Relaxed structures from a DFT study of Ga2O3 (C2/m); β-gallia-type structure, axes b < c < a, β = 104°, in compression along [001]

They can include metastable forms, forms that only their symmetry keeps from distorting, and reference structures, such as a clean host or a free molecule. Many lattices were held, and may come from another functional.

The crystal (Ga2O3), relaxed in r2SCAN with its compressive strain held at 0.8% and its other strains free:
{"group": "C2/m", "cell": {"a": 12.325, "b": 3.044, "c": 5.771, "beta": 103.51}, "sites": [["Ga", "4i", 0.0893, 0, 0.2937], ["Ga", "4i", 0.1591, 0.5, 0.8141], ["O", "4i", 0.0029, 0.5, 0.2433], ["O", "4i", 0.1643, 0, 0.608], ["O", "4i", 0.1735, 0, 0.0635]]}

The crystal (Ga2O3), relaxed in r2SCAN with its compressive strain held at 2% and its other strains free:
{"group": "C2/m", "cell": {"a": 12.403, "b": 3.043, "c": 5.701, "beta": 103.08}, "sites": [["Ga", "4i", 0.0873, 0, 0.792], ["Ga", "4i", 0.1598, 0.5, 0.3136], ["O", "4i", 0.0015, 0.5, 0.7426], ["O", "4i", 0.1641, 0, 0.1061], ["O", "4i", 0.1738, 0, 0.5642]]}

The crystal (Ga2O3), relaxed in r2SCAN with its compressive strain held at 4% and its other strains free:
{"group": "C2/m", "cell": {"a": 12.518, "b": 3.042, "c": 5.585, "beta": 102.33}, "sites": [["Ga", "4i", 0.0839, 0, 0.2886], ["Ga", "4i", 0.1611, 0.5, 0.8118], ["O", "4i", 0.0008, 0.5, 0.7584], ["O", "4i", 0.1638, 0, 0.6019], ["O", "4i", 0.1742, 0, 0.0648]]}

The crystal (Ga2O3), relaxed in r2SCAN with its compressive strain held at 6% and its other strains free:
{"group": "C2/m", "cell": {"a": 12.626, "b": 3.04, "c": 5.469, "beta": 101.48}, "sites": [["Ga", "4i", 0.0805, 0, 0.286], ["Ga", "4i", 0.1629, 0.5, 0.8102], ["O", "4i", 0.0032, 0.5, 0.7586], ["O", "4i", 0.164, 0, 0.5974], ["O", "4i", 0.1744, 0, 0.0655]]}

The crystal (Ga2O3), relaxed in r2SCAN with its compressive strain held at 8% and its other strains free:
{"group": "C2/m", "cell": {"a": 12.738, "b": 3.039, "c": 5.352, "beta": 100.74}, "sites": [["Ga", "4i", 0.0774, 0, 0.2821], ["Ga", "4i", 0.1647, 0.5, 0.8071], ["O", "4i", 0.0055, 0.5, 0.7592], ["O", "4i", 0.1639, 0, 0.5915], ["O", "4i", 0.1749, 0, 0.0656]]}

The crystal (Ga2O3), relaxed in r2SCAN with its compressive strain held at 10% and its other strains free:
{"group": "C2/m", "cell": {"a": 12.857, "b": 3.036, "c": 5.236, "beta": 99.91}, "sites": [["Ga", "4i", 0.0743, 0, 0.7787], ["Ga", "4i", 0.1667, 0.5, 0.3046], ["O", "4i", 0.0078, 0.5, 0.2594], ["O", "4i", 0.1639, 0, 0.0856], ["O", "4i", 0.1751, 0, 0.5657]]}

The crystal (Ga2O3), relaxed in r2SCAN with its compressive strain held at 12% and its other strains free:
{"group": "C2/m", "cell": {"a": 12.964, "b": 3.032, "c": 5.12, "beta": 99.07}, "sites": [["Ga", "4i", 0.0717, 0, 0.7755], ["Ga", "4i", 0.1686, 0.5, 0.3014], ["O", "4i", 0.0099, 0.5, 0.2592], ["O", "4i", 0.1643, 0, 0.0793], ["O", "4i", 0.1751, 0, 0.565]]}

The crystal (Ga2O3), relaxed in r2SCAN with its compressive strain held at 14% and its other strains free:
{"group": "C2/m", "cell": {"a": 13.065, "b": 3.03, "c": 5.003, "beta": 98.22}, "sites": [["Ga", "4i", 0.0694, 0, 0.7721], ["Ga", "4i", 0.1711, 0.5, 0.2975], ["O", "4i", 0.0119, 0.5, 0.2588], ["O", "4i", 0.1645, 0, 0.0721], ["O", "4i", 0.1752, 0, 0.5638]]}

The crystal (Ga2O3), relaxed in r2SCAN with its compressive strain held at 16% and its other strains free:
{"group": "C2/m", "cell": {"a": 13.176, "b": 3.028, "c": 4.887, "beta": 97.34}, "sites": [["Ga", "4i", 0.0671, 0, 0.7686], ["Ga", "4i", 0.1734, 0.5, 0.2936], ["O", "4i", 0.0138, 0.5, 0.2587], ["O", "4i", 0.1642, 0, 0.0648], ["O", "4i", 0.1756, 0, 0.5621]]}

The crystal (Ga2O3), relaxed in r2SCAN with its compressive strain held at 18% and its other strains free:
{"group": "C2/m", "cell": {"a": 13.282, "b": 3.025, "c": 4.771, "beta": 96.48}, "sites": [["Ga", "4i", 0.0654, 0, 0.2661], ["Ga", "4i", 0.1761, 0.5, 0.7896], ["O", "4i", 0.0156, 0.5, 0.7577], ["O", "4i", 0.1645, 0, 0.5581], ["O", "4i", 0.1756, 0, 0.0591]]}

The crystal (Ga2O3), relaxed in r2SCAN with its compressive strain held at 20% and its other strains free:
{"group": "C2/m", "cell": {"a": 13.4, "b": 3.023, "c": 4.654, "beta": 95.61}, "sites": [["Ga", "4i", 0.0637, 0, 0.2628], ["Ga", "4i", 0.1789, 0.5, 0.7851], ["O", "4i", 0.0175, 0.5, 0.7571], ["O", "4i", 0.1645, 0, 0.5509], ["O", "4i", 0.1757, 0, 0.0556]]}

The crystal (Ga2O3), relaxed in r2SCAN with its compressive strain held at 22% and its other strains free:
{"group": "C2/m", "cell": {"a": 13.524, "b": 3.02, "c": 4.538, "beta": 94.77}, "sites": [["Ga", "4i", 0.0623, 0, 0.7589], ["Ga", "4i", 0.1817, 0.5, 0.2802], ["O", "4i", 0.0194, 0.5, 0.2561], ["O", "4i", 0.1643, 0, 0.0437], ["O", "4i", 0.176, 0, 0.5514]]}

The crystal (Ga2O3), relaxed in r2SCAN with its compressive strain held at 24% and its other strains free:
{"group": "C2/m", "cell": {"a": 13.654, "b": 3.019, "c": 4.422, "beta": 93.84}, "sites": [["Ga", "4i", 0.0612, 0, 0.2546], ["Ga", "4i", 0.1851, 0.5, 0.7742], ["O", "4i", 0.0219, 0.5, 0.7556], ["O", "4i", 0.1639, 0, 0.5367], ["O", "4i", 0.1768, 0, 0.0465]]}

The crystal (Ga2O3), relaxed in r2SCAN with its compressive strain held at 26% and its other strains free:
{"group": "C2/m", "cell": {"a": 13.838, "b": 3.018, "c": 4.305, "beta": 93.05}, "sites": [["Ga", "4i", 0.0602, 0, 0.2498], ["Ga", "4i", 0.188, 0.5, 0.7689], ["O", "4i", 0.0244, 0.5, 0.7547], ["O", "4i", 0.1624, 0, 0.531], ["O", "4i", 0.1782, 0, 0.0421]]}

The crystal (Ga2O3), relaxed in r2SCAN with its compressive strain held at 26% and its other strains free:
{"group": "C2/m", "cell": {"a": 14.811, "b": 2.99, "c": 4.305, "beta": 97.11}, "sites": [["Ga", "4i", 0.0592, 0, 0.2407], ["Ga", "4i", 0.1796, 0.5, 0.8037], ["O", "4i", 0.0223, 0.5, 0.7618], ["O", "4i", 0.1426, 0, 0.573], ["O", "4i", 0.1867, 0, 0.0962]]}

The crystal (Ga2O3), relaxed in r2SCAN with its compressive strain held at 25% and its other strains free, with forces of up to 0.10 eV/Å left:
{"group": "C2/m", "cell": {"a": 13.724, "b": 3.018, "c": 4.363, "beta": 93.39}, "sites": [["Ga", "4i", 0.0609, 0, 0.2526], ["Ga", "4i", 0.1867, 0.5, 0.7716], ["O", "4i", 0.023, 0.5, 0.7557], ["O", "4i", 0.1634, 0, 0.5339], ["O", "4i", 0.1772, 0, 0.0437]]}

The crystal (Ga2O3), relaxed in r2SCAN with its compressive strain held at 25.5% and its other strains free, with forces of up to 0.13 eV/Å left:
{"group": "C2/m", "cell": {"a": 13.795, "b": 3.021, "c": 4.334, "beta": 93.29}, "sites": [["Ga", "4i", 0.0604, 0, 0.2513], ["Ga", "4i", 0.187, 0.5, 0.7716], ["O", "4i", 0.0236, 0.5, 0.7563], ["O", "4i", 0.1627, 0, 0.5341], ["O", "4i", 0.1778, 0, 0.044]]}

The crystal (Ga2O3), relaxed in r2SCAN with its compressive strain held at 25.5% and its other strains free:
{"group": "C2/m", "cell": {"a": 14.288, "b": 3.01, "c": 4.334, "beta": 95.84}, "sites": [["Ga", "4i", 0.06, 0, 0.2455], ["Ga", "4i", 0.1798, 0.5, 0.7943], ["O", "4i", 0.0226, 0.5, 0.7601], ["O", "4i", 0.1495, 0, 0.5619], ["O", "4i", 0.1832, 0, 0.0798]]}

The crystal (Ga2O3), relaxed in r2SCAN with its compressive strain held at 25% and its other strains free:
{"group": "C2/m", "cell": {"a": 13.965, "b": 3.019, "c": 4.363, "beta": 94.98}, "sites": [["Ga", "4i", 0.0604, 0, 0.2504], ["Ga", "4i", 0.1809, 0.5, 0.7869], ["O", "4i", 0.0227, 0.5, 0.7583], ["O", "4i", 0.1558, 0, 0.5521], ["O", "4i", 0.1803, 0, 0.0658]]}

The crystal (Ga2O3), relaxed in r2SCAN with its compressive strain held at 24.5% and its other strains free:
{"group": "C2/m", "cell": {"a": 13.688, "b": 3.018, "c": 4.392, "beta": 93.61}, "sites": [["Ga", "4i", 0.061, 0, 0.7537], ["Ga", "4i", 0.186, 0.5, 0.2731], ["O", "4i", 0.0224, 0.5, 0.2559], ["O", "4i", 0.1636, 0, 0.0354], ["O", "4i", 0.1769, 0, 0.5451]]}

The crystal (Ga2O3), relaxed in r2SCAN with its compressive strain held at 24.5% and its other strains free:
{"group": "C2/m", "cell": {"a": 13.786, "b": 3.021, "c": 4.392, "beta": 94.36}, "sites": [["Ga", "4i", 0.0609, 0, 0.2528], ["Ga", "4i", 0.183, 0.5, 0.78], ["O", "4i", 0.0221, 0.5, 0.757], ["O", "4i", 0.1602, 0, 0.5443], ["O", "4i", 0.1783, 0, 0.0554]]}

The crystal (Ga2O3), relaxed in r2SCAN with its compressive strain held at 24.25% and its other strains free:
{"group": "C2/m", "cell": {"a": 13.671, "b": 3.018, "c": 4.407, "beta": 93.71}, "sites": [["Ga", "4i", 0.0611, 0, 0.7542], ["Ga", "4i", 0.1856, 0.5, 0.2738], ["O", "4i", 0.0222, 0.5, 0.256], ["O", "4i", 0.1637, 0, 0.0362], ["O", "4i", 0.1768, 0, 0.5458]]}

The crystal (Ga2O3), relaxed in PBEsol with its compressive strain held at 0.8% and its other strains free:
{"group": "C2/m", "cell": {"a": 12.344, "b": 3.051, "c": 5.769, "beta": 103.42}, "sites": [["Ga", "4i", 0.089, 0, 0.294], ["Ga", "4i", 0.1593, 0.5, 0.8139], ["O", "4i", 0.0027, 0.5, 0.2434], ["O", "4i", 0.1652, 0, 0.6081], ["O", "4i", 0.1734, 0, 0.063]]}

The crystal (Ga2O3), relaxed in PBEsol with its compressive strain held at 2% and its other strains free:
{"group": "C2/m", "cell": {"a": 12.419, "b": 3.05, "c": 5.699, "beta": 102.96}, "sites": [["Ga", "4i", 0.087, 0, 0.7921], ["Ga", "4i", 0.1599, 0.5, 0.3132], ["O", "4i", 0.0014, 0.5, 0.7427], ["O", "4i", 0.1649, 0, 0.1059], ["O", "4i", 0.1738, 0, 0.5635]]}

The crystal (Ga2O3), relaxed in PBEsol with its compressive strain held at 4% and its other strains free:
{"group": "C2/m", "cell": {"a": 12.543, "b": 3.048, "c": 5.583, "beta": 102.19}, "sites": [["Ga", "4i", 0.0835, 0, 0.7891], ["Ga", "4i", 0.1613, 0.5, 0.3119], ["O", "4i", 0.001, 0.5, 0.2583], ["O", "4i", 0.1646, 0, 0.1018], ["O", "4i", 0.1742, 0, 0.5645]]}

The crystal (Ga2O3), relaxed in PBEsol with its compressive strain held at 6% and its other strains free:
{"group": "C2/m", "cell": {"a": 12.658, "b": 3.046, "c": 5.467, "beta": 101.39}, "sites": [["Ga", "4i", 0.0802, 0, 0.2857], ["Ga", "4i", 0.163, 0.5, 0.8097], ["O", "4i", 0.0035, 0.5, 0.7589], ["O", "4i", 0.1645, 0, 0.5967], ["O", "4i", 0.1746, 0, 0.065]]}

The crystal (Ga2O3), relaxed in PBEsol with its compressive strain held at 8% and its other strains free:
{"group": "C2/m", "cell": {"a": 12.769, "b": 3.044, "c": 5.35, "beta": 100.56}, "sites": [["Ga", "4i", 0.0769, 0, 0.282], ["Ga", "4i", 0.165, 0.5, 0.8067], ["O", "4i", 0.006, 0.5, 0.7591], ["O", "4i", 0.1647, 0, 0.5906], ["O", "4i", 0.1748, 0, 0.065]]}

The crystal (Ga2O3), relaxed in PBEsol with its compressive strain held at 10% and its other strains free:
{"group": "C2/m", "cell": {"a": 12.875, "b": 3.041, "c": 5.234, "beta": 99.7}, "sites": [["Ga", "4i", 0.074, 0, 0.779], ["Ga", "4i", 0.1669, 0.5, 0.304], ["O", "4i", 0.0082, 0.5, 0.259], ["O", "4i", 0.1648, 0, 0.0845], ["O", "4i", 0.175, 0, 0.5648]]}

The crystal (Ga2O3), relaxed in PBEsol with its compressive strain held at 12% and its other strains free:
{"group": "C2/m", "cell": {"a": 12.988, "b": 3.037, "c": 5.118, "beta": 98.84}, "sites": [["Ga", "4i", 0.0713, 0, 0.7758], ["Ga", "4i", 0.1691, 0.5, 0.3007], ["O", "4i", 0.0105, 0.5, 0.2591], ["O", "4i", 0.1649, 0, 0.0777], ["O", "4i", 0.1751, 0, 0.5641]]}

The crystal (Ga2O3), relaxed in PBEsol with its compressive strain held at 14% and its other strains free:
{"group": "C2/m", "cell": {"a": 13.08, "b": 3.038, "c": 5.002, "beta": 97.99}, "sites": [["Ga", "4i", 0.0687, 0, 0.2721], ["Ga", "4i", 0.1714, 0.5, 0.7967], ["O", "4i", 0.0125, 0.5, 0.7584], ["O", "4i", 0.1649, 0, 0.5701], ["O", "4i", 0.1751, 0, 0.0626]]}

The crystal (Ga2O3), relaxed in PBEsol with its compressive strain held at 16% and its other strains free:
{"group": "C2/m", "cell": {"a": 13.192, "b": 3.035, "c": 4.885, "beta": 97.1}, "sites": [["Ga", "4i", 0.0665, 0, 0.2688], ["Ga", "4i", 0.1739, 0.5, 0.7925], ["O", "4i", 0.0146, 0.5, 0.7583], ["O", "4i", 0.165, 0, 0.5627], ["O", "4i", 0.1754, 0, 0.0603]]}

The crystal (Ga2O3), relaxed in PBEsol with its compressive strain held at 18% and its other strains free:
{"group": "C2/m", "cell": {"a": 13.298, "b": 3.033, "c": 4.769, "beta": 96.18}, "sites": [["Ga", "4i", 0.0646, 0, 0.7651], ["Ga", "4i", 0.1768, 0.5, 0.2876], ["O", "4i", 0.0167, 0.5, 0.2577], ["O", "4i", 0.1651, 0, 0.0549], ["O", "4i", 0.1755, 0, 0.5572]]}

The crystal (Ga2O3), relaxed in PBEsol with its compressive strain held at 20% and its other strains free:
{"group": "C2/m", "cell": {"a": 13.408, "b": 3.03, "c": 4.653, "beta": 95.26}, "sites": [["Ga", "4i", 0.0629, 0, 0.761], ["Ga", "4i", 0.1799, 0.5, 0.2818], ["O", "4i", 0.0189, 0.5, 0.2575], ["O", "4i", 0.1649, 0, 0.0465], ["O", "4i", 0.1758, 0, 0.553]]}

The crystal (Ga2O3), relaxed in PBEsol with its compressive strain held at 22% and its other strains free:
{"group": "C2/m", "cell": {"a": 13.511, "b": 3.032, "c": 4.536, "beta": 94.21}, "sites": [["Ga", "4i", 0.0616, 0, 0.2573], ["Ga", "4i", 0.1834, 0.5, 0.7754], ["O", "4i", 0.0209, 0.5, 0.7558], ["O", "4i", 0.1653, 0, 0.5381], ["O", "4i", 0.1759, 0, 0.0465]]}

The crystal (Ga2O3), relaxed in PBEsol with its compressive strain held at 24% and its other strains free:
{"group": "C2/m", "cell": {"a": 13.62, "b": 3.032, "c": 4.42, "beta": 93.01}, "sites": [["Ga", "4i", 0.0606, 0, 0.2533], ["Ga", "4i", 0.1875, 0.5, 0.7678], ["O", "4i", 0.0231, 0.5, 0.7544], ["O", "4i", 0.1659, 0, 0.5287], ["O", "4i", 0.1761, 0, 0.0378]]}

The crystal (Ga2O3), relaxed in PBEsol with its compressive strain held at 26% and its other strains free:
{"group": "C2/m", "cell": {"a": 13.733, "b": 3.037, "c": 4.304, "beta": 91.58}, "sites": [["Ga", "4i", 0.0598, 0, 0.749], ["Ga", "4i", 0.1923, 0.5, 0.2588], ["O", "4i", 0.026, 0.5, 0.2527], ["O", "4i", 0.1671, 0, 0.017], ["O", "4i", 0.1761, 0, 0.5261]]}

The crystal (Ga2O3), relaxed in PBEsol with its compressive strain held at 28% and its other strains free, with forces of up to 0.12 eV/Å left:
{"group": "C2/m", "cell": {"a": 13.838, "b": 3.087, "c": 4.187, "beta": 90.71}, "sites": [["Ga", "4i", 0.0576, 0, 0.2484], ["Ga", "4i", 0.1932, 0.5, 0.7536], ["O", "4i", 0.0314, 0.5, 0.7514], ["O", "4i", 0.1707, 0, 0.5036], ["O", "4i", 0.1753, 0, 0.0137]]}

The crystal (Ga2O3), relaxed in PBEsol with its compressive strain held at 27% and its other strains free:
{"group": "C2/m", "cell": {"a": 13.727, "b": 3.066, "c": 4.245, "beta": 91.18}, "sites": [["Ga", "4i", 0.0589, 0, 0.2488], ["Ga", "4i", 0.1922, 0.5, 0.7559], ["O", "4i", 0.029, 0.5, 0.7525], ["O", "4i", 0.1694, 0, 0.51], ["O", "4i", 0.1757, 0, 0.0197]]}

The crystal (Ga2O3), relaxed in PBEsol with its compressive strain held at 30% and its other strains free:
{"group": "C2/m", "cell": {"a": 13.806, "b": 3.216, "c": 4.071, "beta": 90.3}, "sites": [["Ga", "4i", 0.0557, 0, 0.7521], ["Ga", "4i", 0.1883, 0.5, 0.251], ["O", "4i", 0.0386, 0.5, 0.251], ["O", "4i", 0.1748, 0, 0.5042], ["O", "4i", 0.1756, 0, 0.9947]]}

The crystal (Ga2O3), relaxed in PBEsol with its compressive strain held at 29.5% and its other strains free:
{"group": "C2/m", "cell": {"a": 13.82, "b": 3.158, "c": 4.1, "beta": 90.24}, "sites": [["Ga", "4i", 0.057, 0, 0.25], ["Ga", "4i", 0.1908, 0.5, 0.7509], ["O", "4i", 0.0364, 0.5, 0.7506], ["O", "4i", 0.1741, 0, 0.4969], ["O", "4i", 0.1749, 0, 0.0064]]}

The crystal (Ga2O3), relaxed in PBEsol with its compressive strain held at 29% and its other strains free:
{"group": "C2/m", "cell": {"a": 13.805, "b": 3.129, "c": 4.129, "beta": 90.35}, "sites": [["Ga", "4i", 0.0575, 0, 0.2489], ["Ga", "4i", 0.1917, 0.5, 0.7513], ["O", "4i", 0.0347, 0.5, 0.7505], ["O", "4i", 0.1729, 0, 0.4988], ["O", "4i", 0.1753, 0, 0.0086]]}

The crystal (Ga2O3), relaxed in PBEsol with its compressive strain held at 28.5% and its other strains free:
{"group": "C2/m", "cell": {"a": 13.783, "b": 3.113, "c": 4.158, "beta": 90.59}, "sites": [["Ga", "4i", 0.0576, 0, 0.7488], ["Ga", "4i", 0.1919, 0.5, 0.2527], ["O", "4i", 0.0334, 0.5, 0.2517], ["O", "4i", 0.1721, 0, 0.0014], ["O", "4i", 0.1753, 0, 0.5112]]}

The crystal (Ga2O3), relaxed in RPBE with its compressive strain held at 0.8% and its other strains free:
{"group": "C2/m", "cell": {"a": 12.655, "b": 3.109, "c": 5.884, "beta": 103.4}, "sites": [["Ga", "4i", 0.0884, 0, 0.2937], ["Ga", "4i", 0.1586, 0.5, 0.8141], ["O", "4i", 0.0035, 0.5, 0.2427], ["O", "4i", 0.1624, 0, 0.6082], ["O", "4i", 0.1741, 0, 0.0656]]}

The crystal (Ga2O3), relaxed in RPBE with its compressive strain held at 2% and its other strains free:
{"group": "C2/m", "cell": {"a": 12.732, "b": 3.107, "c": 5.812, "beta": 102.97}, "sites": [["Ga", "4i", 0.0866, 0, 0.7921], ["Ga", "4i", 0.1591, 0.5, 0.3137], ["O", "4i", 0.0023, 0.5, 0.7422], ["O", "4i", 0.1623, 0, 0.1065], ["O", "4i", 0.1743, 0, 0.5659]]}

The crystal (Ga2O3), relaxed in RPBE with its compressive strain held at 4% and its other strains free:
{"group": "C2/m", "cell": {"a": 12.858, "b": 3.103, "c": 5.694, "beta": 102.24}, "sites": [["Ga", "4i", 0.0838, 0, 0.2895], ["Ga", "4i", 0.16, 0.5, 0.8129], ["O", "4i", 0.0004, 0.5, 0.2418], ["O", "4i", 0.1624, 0, 0.6032], ["O", "4i", 0.1745, 0, 0.0664]]}

The crystal (Ga2O3), relaxed in RPBE with its compressive strain held at 6% and its other strains free:
{"group": "C2/m", "cell": {"a": 12.986, "b": 3.099, "c": 5.575, "beta": 101.46}, "sites": [["Ga", "4i", 0.0808, 0, 0.2868], ["Ga", "4i", 0.1613, 0.5, 0.8116], ["O", "4i", 0.0016, 0.5, 0.7584], ["O", "4i", 0.1625, 0, 0.5992], ["O", "4i", 0.1747, 0, 0.0668]]}

The crystal (Ga2O3), relaxed in RPBE with its compressive strain held at 8% and its other strains free:
{"group": "C2/m", "cell": {"a": 13.105, "b": 3.096, "c": 5.457, "beta": 100.68}, "sites": [["Ga", "4i", 0.078, 0, 0.7837], ["Ga", "4i", 0.1629, 0.5, 0.3096], ["O", "4i", 0.0037, 0.5, 0.2586], ["O", "4i", 0.1627, 0, 0.0941], ["O", "4i", 0.175, 0, 0.567]]}

The crystal (Ga2O3), relaxed in RPBE with its compressive strain held at 10% and its other strains free:
{"group": "C2/m", "cell": {"a": 13.215, "b": 3.093, "c": 5.338, "beta": 99.86}, "sites": [["Ga", "4i", 0.0752, 0, 0.7805], ["Ga", "4i", 0.1649, 0.5, 0.3069], ["O", "4i", 0.0058, 0.5, 0.2585], ["O", "4i", 0.163, 0, 0.0882], ["O", "4i", 0.1752, 0, 0.5671]]}

The crystal (Ga2O3), relaxed in RPBE with its compressive strain held at 12% and its other strains free:
{"group": "C2/m", "cell": {"a": 13.328, "b": 3.09, "c": 5.219, "beta": 99.05}, "sites": [["Ga", "4i", 0.0722, 0, 0.7769], ["Ga", "4i", 0.1674, 0.5, 0.3038], ["O", "4i", 0.0081, 0.5, 0.2585], ["O", "4i", 0.163, 0, 0.0817], ["O", "4i", 0.1754, 0, 0.5668]]}

The crystal (Ga2O3), relaxed in RPBE with its compressive strain held at 14% and its other strains free:
{"group": "C2/m", "cell": {"a": 13.446, "b": 3.087, "c": 5.101, "beta": 98.23}, "sites": [["Ga", "4i", 0.07, 0, 0.7739], ["Ga", "4i", 0.1696, 0.5, 0.3007], ["O", "4i", 0.0098, 0.5, 0.2583], ["O", "4i", 0.1631, 0, 0.0755], ["O", "4i", 0.1757, 0, 0.566]]}

The crystal (Ga2O3), relaxed in RPBE with its compressive strain held at 16% and its other strains free:
{"group": "C2/m", "cell": {"a": 13.582, "b": 3.083, "c": 4.982, "beta": 97.42}, "sites": [["Ga", "4i", 0.0678, 0, 0.2705], ["Ga", "4i", 0.1719, 0.5, 0.7973], ["O", "4i", 0.0116, 0.5, 0.7578], ["O", "4i", 0.1631, 0, 0.5685], ["O", "4i", 0.1757, 0, 0.0643]]}

The crystal (Ga2O3), relaxed in RPBE with its compressive strain held at 18% and its other strains free:
{"group": "C2/m", "cell": {"a": 13.704, "b": 3.079, "c": 4.863, "beta": 96.58}, "sites": [["Ga", "4i", 0.0661, 0, 0.2676], ["Ga", "4i", 0.1745, 0.5, 0.7935], ["O", "4i", 0.0134, 0.5, 0.7568], ["O", "4i", 0.1636, 0, 0.5616], ["O", "4i", 0.176, 0, 0.0622]]}

The crystal (Ga2O3), relaxed in RPBE with its compressive strain held at 20% and its other strains free:
{"group": "C2/m", "cell": {"a": 13.832, "b": 3.077, "c": 4.745, "beta": 95.75}, "sites": [["Ga", "4i", 0.0642, 0, 0.264], ["Ga", "4i", 0.1775, 0.5, 0.789], ["O", "4i", 0.0153, 0.5, 0.7566], ["O", "4i", 0.1633, 0, 0.5541], ["O", "4i", 0.1762, 0, 0.0593]]}

The crystal (Ga2O3), relaxed in RPBE with its compressive strain held at 22% and its other strains free, with forces of up to 0.11 eV/Å left:
{"group": "C2/m", "cell": {"a": 13.987, "b": 3.073, "c": 4.626, "beta": 94.9}, "sites": [["Ga", "4i", 0.0627, 0, 0.2597], ["Ga", "4i", 0.1807, 0.5, 0.7839], ["O", "4i", 0.0173, 0.5, 0.757], ["O", "4i", 0.1626, 0, 0.547], ["O", "4i", 0.1771, 0, 0.0559]]}

The crystal (Ga2O3), relaxed in RPBE with its compressive strain held at 24% and its other strains free, with forces of up to 0.11 eV/Å left:
{"group": "C2/m", "cell": {"a": 14.177, "b": 3.067, "c": 4.508, "beta": 94.2}, "sites": [["Ga", "4i", 0.0621, 0, 0.2558], ["Ga", "4i", 0.1837, 0.5, 0.7793], ["O", "4i", 0.0189, 0.5, 0.7552], ["O", "4i", 0.1619, 0, 0.5422], ["O", "4i", 0.1785, 0, 0.053]]}

The crystal (Ga2O3), relaxed in RPBE with its compressive strain held at 25% and its other strains free:
{"group": "C2/m", "cell": {"a": 14.876, "b": 3.068, "c": 4.448, "beta": 96.15}, "sites": [["Ga", "4i", 0.0606, 0, 0.2505], ["Ga", "4i", 0.1788, 0.5, 0.8024], ["O", "4i", 0.0178, 0.5, 0.7578], ["O", "4i", 0.1468, 0, 0.5709], ["O", "4i", 0.1846, 0, 0.0876]]}

The crystal (Ga2O3), relaxed in RPBE with its compressive strain held at 24.5% and its other strains free, with forces of up to 0.11 eV/Å left:
{"group": "C2/m", "cell": {"a": 14.236, "b": 3.069, "c": 4.478, "beta": 94.12}, "sites": [["Ga", "4i", 0.0618, 0, 0.2544], ["Ga", "4i", 0.1842, 0.5, 0.779], ["O", "4i", 0.0192, 0.5, 0.7551], ["O", "4i", 0.1607, 0, 0.542], ["O", "4i", 0.1788, 0, 0.0528]]}

The crystal (Ga2O3), relaxed in RPBE with its compressive strain held at 24% and its other strains free:
{"group": "C2/m", "cell": {"a": 14.288, "b": 3.074, "c": 4.508, "beta": 95.01}, "sites": [["Ga", "4i", 0.0618, 0, 0.2536], ["Ga", "4i", 0.1804, 0.5, 0.7881], ["O", "4i", 0.0186, 0.5, 0.7566], ["O", "4i", 0.1569, 0, 0.5538], ["O", "4i", 0.18, 0, 0.0655]]}

The crystal (Ga2O3), relaxed in RPBE with its compressive strain held at 23% and its other strains free:
{"group": "C2/m", "cell": {"a": 14.092, "b": 3.075, "c": 4.567, "beta": 94.83}, "sites": [["Ga", "4i", 0.0624, 0, 0.2571], ["Ga", "4i", 0.181, 0.5, 0.7848], ["O", "4i", 0.0181, 0.5, 0.7563], ["O", "4i", 0.1607, 0, 0.5487], ["O", "4i", 0.1781, 0, 0.0586]]}
